First-principles data

r²SCAN run on C2NRe6 in P-62m, No. 189, rich: C finished: γ (most stable face and termination, C-rich limit) = 1.35 J m⁻², work function Φ for the most stable facet and termination at the C-rich limit = 6.29 eV
r²SCAN run on CPtTa2 in P63/mmc, No. 194, rich: C finished: γ (most stable face and termination, C-rich limit) = 2.06 J m⁻², work function Φ for the most stable facet and termination at the C-rich limit = 4.35 eV